Task: estimate the r2SCAN meta-GGA result for the titanium monosilicide(0 1 0) surface [Cmcm] (4.7 Å film).
Answer: work function 3.61 eV